DFT results

When an O atom (bonded to 1 In and 3 Zn; 3.63 Å from the defect) at an O vacancy (charge +2; the missing O was bonded to 2 In and 2 Zn; nearest metals In at 2.2 Å, Zn at 2.3 Å, Zn at 2.4 Å, In at 2.6 Å and Zn at 3.4 Å) in a-InZnO (In:Zn = 1:2) is calculated with r²SCAN (remark: not checked against measurements; a learned potential made the glass; includes a lasting rearrangement of the glass; without the cell's charged background, about 0.2 eV higher per unit of positive charge; with the core hole its sign may differ), the initial-state contribution to the O 1s binding energy shift from the average over O atoms in the defect-free film is 0.65 eV and the defect-induced initial-state shift in the O 1s binding energy of the same atom is 0.28 eV.
When an O atom (bonded to 3 In; 3.94 Å from the defect) at an O vacancy (charge 0; the missing O was bonded to 4 In; nearest metals In at 1.7 Å, In at 1.9 Å, In at 2.4 Å, In at 2.7 Å and In at 3.6 Å) in amorphous 2:1:1 indium-gallium-zinc oxide is calculated with r²SCAN (remark: not checked against measurements; a learned potential made the glass; with the core hole its sign may differ), the initial-state contribution to the O 1s binding energy shift from the average over O atoms in the defect-free film is -0.20 eV and the defect-induced initial-state shift in the O 1s binding energy of the same atom is 0.15 eV.
We ran r²SCAN on an O atom (bonded to 2 In and 2 Zn; 3.04 Å from the defect) at an O vacancy (charge +2; the missing O was bonded to 2 In and 1 Zn; nearest metals In at 2.3 Å, In at 2.4 Å, Zn at 2.8 Å, In at 2.8 Å and In at 3.1 Å) in amorphous 2:1:2 indium-gallium-zinc oxide (remark: not checked against measurements; a learned potential made the glass; without the cell's charged background, about 0.2 eV higher per unit of positive charge; with the core hole its sign may differ) and found that its initial-state contribution to the O 1s binding energy shift from the average over O atoms in the defect-free film is 0.10 eV and its defect-induced initial-state shift in the O 1s binding energy of the same atom is -0.05 eV.
We ran r²SCAN on an O atom (bonded to 2 In and 1 Zn; 3.51 Å from the defect) at an O vacancy (charge 0; the missing O was bonded to 3 In and 1 Zn; nearest metals Zn at 1.8 Å, In at 2.1 Å, In at 2.6 Å, In at 2.7 Å and Ga at 3.1 Å) in amorphous In-Ga-Zn oxide (In:Ga:Zn = 4:2:3) (remark: not checked against measurements; a learned potential made the glass; with the core hole its sign may differ) and found that its initial-state contribution to the O 1s binding energy shift from the average over O atoms in the defect-free film is -0.22 eV and its defect-induced initial-state shift in the O 1s binding energy of the same atom is -0.06 eV.
When an O atom (bonded to 3 In; 2.47 Å from the defect) at interstitial H (charge -1; as a hydroxyl; nearest metals Ga at 2.3 Å, In at 2.7 Å, In at 2.7 Å, Zn at 3.1 Å and In at 3.2 Å) in amorphous 3:1:2 indium-gallium-zinc oxide is calculated with r²SCAN (remark: not checked against measurements; a learned potential made the glass; metals trap two of the electrons, and in HSE06 such forms are almost never as stable as charge +1; includes a lasting rearrangement of the glass; without the cell's charged background, about 0.2 eV higher per unit of positive charge; with the core hole its sign may differ), the initial-state contribution to the O 1s binding energy shift from the average over O atoms in the defect-free film is -0.85 eV and the defect-induced initial-state shift in the O 1s binding energy of the same atom is -0.15 eV.
We ran r²SCAN on an O atom (neighbours Ga at 1.85 Å (which has 4 O), Zn at 1.94 Å (4 O), Zn at 2.08 Å (4 O), Zn at 2.24 Å (4 O); 2.65 Å from the defect) at interstitial H (charge -1; as H on metal; nearest metals Zn at 1.6 Å, Zn at 1.7 Å, Zn at 2.9 Å, Ga at 3.0 Å and Zn at 3.2 Å) in a-GaZnO (Ga:Zn = 1:2) (remark: not checked against measurements; a learned potential made the glass; usually not the lowest form at this charge; without the cell's charged background, about 0.2 eV higher per unit of positive charge; with the core hole its sign may differ) and found that its initial-state contribution to the O 1s binding energy shift from the average over O atoms in the defect-free film is 0.10 eV and its defect-induced initial-state shift in the O 1s binding energy of the same atom is -0.57 eV.
We ran r²SCAN on an O atom (bonded to 2 In, 1 Ga and 1 Zn; 2.50 Å from the defect) at interstitial H (charge -1; as H on metal; nearest metals Zn at 1.7 Å, Ga at 1.7 Å, Zn at 2.8 Å, Zn at 2.9 Å and Ga at 3.1 Å) in amorphous In-Ga-Zn oxide (In:Ga:Zn = 5:1:3) (remark: not checked against measurements; a learned potential made the glass; usually not the lowest form at this charge; includes a lasting rearrangement of the glass; without the cell's charged background, about 0.2 eV higher per unit of positive charge; with the core hole its sign may differ) and found that its initial-state contribution to the O 1s binding energy shift from the average over O atoms in the defect-free film is -0.11 eV and its defect-induced initial-state shift in the O 1s binding energy of the same atom is -0.13 eV.
When an O atom (bonded to 2 Ga and 1 Zn; 3.78 Å from the defect) at an O vacancy holding one H (charge +1; as H on metal; the missing O was bonded to 3 Ga; nearest metals Ga at 1.7 Å, Ga at 1.9 Å, Ga at 2.0 Å, Zn at 3.5 Å and Zn at 3.5 Å) in amorphous 1:3:2 indium-gallium-zinc oxide is calculated with r²SCAN (remark: not checked against measurements; a learned potential made the glass; without the cell's charged background, about 0.2 eV higher per unit of positive charge; with the core hole its sign may differ), the initial-state contribution to the O 1s binding energy shift from the average over O atoms in the defect-free film is -0.22 eV and the defect-induced initial-state shift in the O 1s binding energy of the same atom is 0.04 eV.
When an O atom (bonded to 2 In and 1 Ga; 2.94 Å from the defect) at an O vacancy holding one H (charge -1; as H on metal; the missing O was bonded to 3 In; nearest metals Ga at 1.6 Å, In at 2.1 Å, In at 2.1 Å, In at 2.2 Å and In at 3.9 Å) in amorphous In-Ga-Zn oxide (In:Ga:Zn = 10:1:1) is calculated with r²SCAN (remark: not checked against measurements; a learned potential made the glass; it may ionize in a larger cell; metals trap two of the electrons, and in HSE06 such forms are almost never as stable as charge +1; without the cell's charged background, about 0.2 eV higher per unit of positive charge; with the core hole its sign may differ), the initial-state contribution to the O 1s binding energy shift from the average over O atoms in the defect-free film is 0.03 eV and the defect-induced initial-state shift in the O 1s binding energy of the same atom is 0.09 eV.
When an O atom (bonded to 3 In and 1 Ga; 2.71 Å from the defect) at an O vacancy holding one H (charge -1; as H on metal; the missing O was bonded to 3 In and 1 Ga; nearest metals In at 1.6 Å, In at 1.8 Å, In at 2.2 Å, Zn at 3.5 Å and Ga at 3.6 Å) in am-InGaZnO4 is calculated with r²SCAN (remark: not checked against measurements; a learned potential made the glass; metals trap two of the electrons, and in HSE06 such forms are almost never as stable as charge +1; without the cell's charged background, about 0.2 eV higher per unit of positive charge; with the core hole its sign may differ), the initial-state contribution to the O 1s binding energy shift from the average over O atoms in the defect-free film is -0.34 eV and the defect-induced initial-state shift in the O 1s binding energy of the same atom is 0.22 eV.
When an O atom (bonded to 2 In and 2 Zn; 3.97 Å from the defect) at an O vacancy (charge 0; the missing O was bonded to 2 Ga and 1 Zn; nearest metals Ga at 1.4 Å, Ga at 1.4 Å, Zn at 2.1 Å, In at 3.1 Å and Zn at 3.2 Å) in amorphous 1:1:2 indium-gallium-zinc oxide is calculated with r²SCAN (remark: not checked against measurements; a learned potential made the glass; with the core hole its sign may differ), the initial-state contribution to the O 1s binding energy shift from the average over O atoms in the defect-free film is -0.18 eV and the defect-induced initial-state shift in the O 1s binding energy of the same atom is 0.04 eV.
We ran r²SCAN on an O atom (bonded to 1 In, 1 Ga and 2 Zn; 3.26 Å from the defect) at interstitial H (charge -1; as a hydroxyl; nearest metals Ga at 2.5 Å, Ga at 2.6 Å, Ga at 2.9 Å, Ga at 3.0 Å and Zn at 3.2 Å) in amorphous 1:2:1 indium-gallium-zinc oxide (remark: not checked against measurements; a learned potential made the glass; metals trap two of the electrons, and in HSE06 such forms are almost never as stable as charge +1; without the cell's charged background, about 0.2 eV higher per unit of positive charge; with the core hole its sign may differ) and found that its initial-state contribution to the O 1s binding energy shift from the average over O atoms in the defect-free film is 0.56 eV and its defect-induced initial-state shift in the O 1s binding energy of the same atom is -0.08 eV.
When an O atom (bonded to 1 In, 1 Ga and 1 Zn; 2.82 Å from the defect) at an O vacancy holding one H (charge -1; as H on metal; the missing O was bonded to 3 Ga; nearest metals Ga at 1.5 Å, Ga at 1.6 Å, Ga at 2.1 Å, Ga at 2.7 Å and Ga at 3.4 Å) in amorphous 1:4:1 indium-gallium-zinc oxide is calculated with r²SCAN (remark: not checked against measurements; a learned potential made the glass; metals trap two of the electrons, and in HSE06 such forms are almost never as stable as charge +1; without the cell's charged background, about 0.2 eV higher per unit of positive charge; with the core hole its sign may differ), the initial-state contribution to the O 1s binding energy shift from the average over O atoms in the defect-free film is -0.72 eV and the defect-induced initial-state shift in the O 1s binding energy of the same atom is -0.27 eV.
When an O atom (bonded to 3 In and 2 Zn; 2.66 Å from the defect) at interstitial H (charge -1; as H on metal; nearest metals In at 1.8 Å, In at 2.5 Å, In at 2.9 Å, In at 3.2 Å and Zn at 3.3 Å) in amorphous In-Ga-Zn oxide (In:Ga:Zn = 2:1:3) is calculated with r²SCAN (remark: not checked against measurements; a learned potential made the glass; usually not the lowest form at this charge; without the cell's charged background, about 0.2 eV higher per unit of positive charge; with the core hole its sign may differ), the initial-state contribution to the O 1s binding energy shift from the average over O atoms in the defect-free film is 0.44 eV and the defect-induced initial-state shift in the O 1s binding energy of the same atom is 0.06 eV.
When an O atom (bonded to 1 In and 3 Zn; 3.01 Å from the defect) at an O vacancy holding one H (charge +1; as H on metal; the missing O was bonded to 1 In and 3 Zn; nearest metals Zn at 1.7 Å, In at 2.1 Å, Zn at 2.2 Å, Zn at 2.5 Å and Zn at 3.1 Å) in a-InZnO (In:Zn = 1:3) is calculated with r²SCAN (remark: not checked against measurements; a learned potential made the glass; without the cell's charged background, about 0.2 eV higher per unit of positive charge; with the core hole its sign may differ), the initial-state contribution to the O 1s binding energy shift from the average over O atoms in the defect-free film is 0.73 eV and the defect-induced initial-state shift in the O 1s binding energy of the same atom is 0.32 eV.
When an O atom (bonded to 2 Ga and 2 Zn; 2.75 Å from the defect) at interstitial H (charge -1; as H on metal; nearest metals Zn at 1.6 Å, Ga at 2.6 Å, Zn at 2.6 Å, Zn at 3.0 Å and Ga at 3.1 Å) in a-GaZnO (Ga:Zn = 1:1) is calculated with r²SCAN (remark: not checked against measurements; a learned potential made the glass; usually not the lowest form at this charge; without the cell's charged background, about 0.2 eV higher per unit of positive charge; with the core hole its sign may differ), the initial-state contribution to the O 1s binding energy shift from the average over O atoms in the defect-free film is 0.15 eV and the defect-induced initial-state shift in the O 1s binding energy of the same atom is 0.04 eV.
We ran r²SCAN on an O atom (bonded to 4 In; 3.48 Å from the defect) at an O vacancy holding one H (charge +1; as H on metal; the missing O was bonded to 4 In; nearest metals In at 1.8 Å, In at 2.6 Å, In at 2.6 Å, In at 3.6 Å and In at 3.6 Å) in am-In2O3 (remark: not checked against measurements; a learned potential made the glass; includes a lasting rearrangement of the glass; without the cell's charged background, about 0.2 eV higher per unit of positive charge; with the core hole its sign may differ) and found that its initial-state contribution to the O 1s binding energy shift from the average over O atoms in the defect-free film is 0.07 eV and its defect-induced initial-state shift in the O 1s binding energy of the same atom is 0.06 eV.
When an O atom (bonded to 3 In; 3.82 Å from the defect) at interstitial H (charge -1; as a hydroxyl; nearest metals In at 2.6 Å, Ga at 2.6 Å, In at 2.8 Å, In at 2.8 Å and In at 3.1 Å) in amorphous In-Ga oxide (In:Ga = 3:1) is calculated with r²SCAN (remark: not checked against measurements; a learned potential made the glass; it may ionize in a larger cell; metals trap two of the electrons, and in HSE06 such forms are almost never as stable as charge +1; includes a lasting rearrangement of the glass; without the cell's charged background, about 0.2 eV higher per unit of positive charge; with the core hole its sign may differ), the initial-state contribution to the O 1s binding energy shift from the average over O atoms in the defect-free film is -0.33 eV and the defect-induced initial-state shift in the O 1s binding energy of the same atom is 0.23 eV.
We ran r²SCAN on an O atom (bonded to 4 In; 3.74 Å from the defect) at an O vacancy (charge 0; the missing O was bonded to 3 In; nearest metals In at 1.4 Å, In at 2.1 Å, In at 2.4 Å, In at 3.3 Å and In at 3.3 Å) in a-InZnO (In:Zn = 2:1) (remark: not checked against measurements; a learned potential made the glass; with the core hole its sign may differ) and found that its initial-state contribution to the O 1s binding energy shift from the average over O atoms in the defect-free film is 0.14 eV and its defect-induced initial-state shift in the O 1s binding energy of the same atom is 0.14 eV.
When an O atom (bonded to 1 In and 2 Ga; 2.52 Å from the defect) at interstitial H (charge -1; as a hydroxyl; nearest metals Ga at 2.4 Å, In at 2.8 Å, In at 2.9 Å, In at 3.1 Å and Ga at 3.1 Å) in amorphous 3:2:1 indium-gallium-zinc oxide is calculated with r²SCAN (remark: not checked against measurements; a learned potential made the glass; metals trap two of the electrons, and in HSE06 such forms are almost never as stable as charge +1; includes a lasting rearrangement of the glass; without the cell's charged background, about 0.2 eV higher per unit of positive charge; with the core hole its sign may differ), the initial-state contribution to the O 1s binding energy shift from the average over O atoms in the defect-free film is -0.33 eV and the defect-induced initial-state shift in the O 1s binding energy of the same atom is -0.40 eV.
When an O atom (neighbours Zn at 2.03 Å (which has 4 O), Zn at 2.07 Å (4 O), In at 2.10 Å (5 O), In at 2.18 Å (6 O); 2.52 Å from the defect) at an O vacancy holding one H (charge -1; as H on metal; the missing O was bonded to 2 In and 1 Zn; nearest metals In at 1.9 Å, Zn at 2.1 Å, In at 2.2 Å, In at 3.2 Å and Zn at 3.6 Å) in a-InZnO (In:Zn = 1:1) is calculated with r²SCAN (remark: not checked against measurements; a learned potential made the glass; the structure isn't a minimum in HSE06; it may ionize in a larger cell; metals trap two of the electrons, and in HSE06 such forms are almost never as stable as charge +1; without the cell's charged background, about 0.2 eV higher per unit of positive charge; with the core hole its sign may differ), the initial-state contribution to the O 1s binding energy shift from the average over O atoms in the defect-free film is -0.07 eV and the defect-induced initial-state shift in the O 1s binding energy of the same atom is 0.39 eV.
When an O atom (bonded to 3 In; 3.81 Å from the defect) at interstitial H (charge +1; as a hydroxyl; nearest metals In at 2.4 Å, In at 2.8 Å, In at 2.8 Å, In at 2.9 Å and Ga at 3.0 Å) in amorphous 4:1:1 indium-gallium-zinc oxide is calculated with r²SCAN (remark: not checked against measurements; a learned potential made the glass; without the cell's charged background, about 0.2 eV higher per unit of positive charge; with the core hole its sign may differ), the initial-state contribution to the O 1s binding energy shift from the average over O atoms in the defect-free film is -0.31 eV and the defect-induced initial-state shift in the O 1s binding energy of the same atom is 0.06 eV.
When an O atom (bonded to 2 In and 2 Zn; 2.45 Å from the defect) at an O vacancy holding one H (charge -1; as H on metal; the missing O was bonded to 2 In and 2 Zn; nearest metals Zn at 2.0 Å, Zn at 2.1 Å, In at 2.1 Å, In at 2.3 Å and In at 3.7 Å) in amorphous 5:1:6 indium-gallium-zinc oxide is calculated with r²SCAN (remark: not checked against measurements; a learned potential made the glass; metals trap two of the electrons, and in HSE06 such forms are almost never as stable as charge +1; includes a lasting rearrangement of the glass; without the cell's charged background, about 0.2 eV higher per unit of positive charge; with the core hole its sign may differ), the initial-state contribution to the O 1s binding energy shift from the average over O atoms in the defect-free film is 0.01 eV and the defect-induced initial-state shift in the O 1s binding energy of the same atom is 0.14 eV.
When an O atom (bonded to 2 In and 2 Ga; to 2 In and 1 Ga without the defect; 2.98 Å from the defect) at interstitial H (charge -1; as a hydroxyl; nearest metals Ga at 2.5 Å, In at 2.7 Å, In at 3.0 Å, In at 3.0 Å and In at 3.3 Å) in amorphous In-Ga-Zn oxide (In:Ga:Zn = 3:1:1) is calculated with r²SCAN (remark: not checked against measurements; a learned potential made the glass; it may ionize in a larger cell; metals trap two of the electrons, and in HSE06 such forms are almost never as stable as charge +1; includes a lasting rearrangement of the glass; without the cell's charged background, about 0.2 eV higher per unit of positive charge; with the core hole its sign may differ), the initial-state contribution to the O 1s binding energy shift from the average over O atoms in the defect-free film is 0.66 eV and the defect-induced initial-state shift in the O 1s binding energy of the same atom is 0.03 eV.
We ran r²SCAN on an O atom (bonded to 1 Ga and 3 Zn; 2.87 Å from the defect) at interstitial H (charge -1; as a hydroxyl; nearest metals Zn at 2.4 Å, Zn at 2.4 Å, Zn at 2.6 Å, Zn at 2.6 Å and Zn at 2.7 Å) in a-GaZnO (Ga:Zn = 1:5) (remark: not checked against measurements; a learned potential made the glass; metals trap two of the electrons, and in HSE06 such forms are almost never as stable as charge +1; includes a lasting rearrangement of the glass; without the cell's charged background, about 0.2 eV higher per unit of positive charge; with the core hole its sign may differ) and found that its initial-state contribution to the O 1s binding energy shift from the average over O atoms in the defect-free film is 0.05 eV and its defect-induced initial-state shift in the O 1s binding energy of the same atom is -0.19 eV.
We ran r²SCAN on an O atom (bonded to 2 In and 1 Ga; 3.20 Å from the defect) (the lower in shift of 2 such) at an O vacancy (charge 0; the missing O was bonded to 2 In and 1 Ga; nearest metals In at 1.6 Å, In at 1.8 Å, Ga at 2.2 Å, Ga at 3.6 Å and Ga at 3.7 Å) in a-InGaO (In:Ga = 1:1) (remark: not checked against measurements; a learned potential made the glass; with the core hole its sign may differ) and found that its initial-state contribution to the O 1s binding energy shift from the average over O atoms in the defect-free film is -0.38 eV and its defect-induced initial-state shift in the O 1s binding energy of the same atom is -0.37 eV.
We ran r²SCAN on an O atom (bonded to 2 In and 2 Zn; 3.20 Å from the defect) at interstitial H (charge -1; as H on metal; nearest metals Zn at 1.6 Å, Zn at 1.9 Å, Zn at 2.6 Å, Zn at 2.8 Å and Zn at 2.9 Å) in amorphous 1:1:4 indium-gallium-zinc oxide (remark: not checked against measurements; a learned potential made the glass; usually not the lowest form at this charge; includes a lasting rearrangement of the glass; without the cell's charged background, about 0.2 eV higher per unit of positive charge; with the core hole its sign may differ) and found that its initial-state contribution to the O 1s binding energy shift from the average over O atoms in the defect-free film is 0.13 eV and its defect-induced initial-state shift in the O 1s binding energy of the same atom is -0.01 eV.
We ran r²SCAN on an O atom (bonded to 3 Ga; 3.07 Å from the defect) at interstitial H (charge -1; as H on metal; nearest metals Ga at 1.5 Å, Ga at 2.0 Å, Ga at 3.2 Å, Zn at 3.3 Å and Ga at 3.6 Å) in a-GaZnO (Ga:Zn = 5:1) (remark: not checked against measurements; a learned potential made the glass; usually not the lowest form at this charge; includes a lasting rearrangement of the glass; without the cell's charged background, about 0.2 eV higher per unit of positive charge; with the core hole its sign may differ) and found that its initial-state contribution to the O 1s binding energy shift from the average over O atoms in the defect-free film is -0.24 eV and its defect-induced initial-state shift in the O 1s binding energy of the same atom is 0.06 eV.
We ran r²SCAN on an O atom (bonded to 3 Ga; 2.84 Å from the defect) at an O vacancy holding one H (charge -1; as H on metal; the missing O was bonded to 2 Ga and 1 Zn; nearest metals Ga at 1.3 Å, Ga at 2.0 Å, Zn at 2.1 Å, Ga at 3.1 Å and Ga at 3.3 Å) in a-GaZnO (Ga:Zn = 2:1) (remark: not checked against measurements; a learned potential made the glass; metals trap two of the electrons, and in HSE06 such forms are almost never as stable as charge +1; without the cell's charged background, about 0.2 eV higher per unit of positive charge; with the core hole its sign may differ) and found that its initial-state contribution to the O 1s binding energy shift from the average over O atoms in the defect-free film is 0.77 eV and its defect-induced initial-state shift in the O 1s binding energy of the same atom is 0.04 eV.